Simulation summary

* ordered In0.25Ga0.25Al0.5Sb (space group P1), Cm-type order, 54% pairs of dissimilar atoms: GGA-PBE (remark: doubtful: it includes the strain energy of another functional's geometry) energy relative to the Cm ordering with 46% unlike pairs -0.007 meV atom⁻¹
* In2GaAlP4 (space group P1), Cm order with 54% unlike pairs: GGA-PBE (remark: doubtful: it includes the strain energy of another functional's geometry) energy relative to the Cm ordering with 46% unlike pairs -9.932 meV atom⁻¹